First-principles data

According to LAK with a full core hole on r2SCAN geometries, an O atom (neighbours Ga at 1.82 Å (which has 4 O), Ga at 1.85 Å (4 O), In at 2.30 Å (4 O); 3.62 Å from the defect) at an O vacancy (charge 0; the missing O was bonded to 1 In and 3 Ga; nearest metals Ga at 1.4 Å, In at 2.0 Å, Ga at 2.3 Å, Ga at 2.6 Å and Ga at 3.5 Å) in amorphous mixed oxide of indium, gallium and zinc in the atomic proportions 1:2:1 (broadening = 1 eV, energy calibrated to expt. ZnO peak) (remark: not checked against measurements; a learned potential made the glass) has an oxygen K-edge photoabsorption cross section at peak 1 of 3 of 0.83 Mb, an oxygen K-edge photoabsorption cross section at peak 2 of 3 of 0.93 Mb and an absolute height of the 3rd of 3 oxygen K-edge absorption peaks of 0.70 Mb.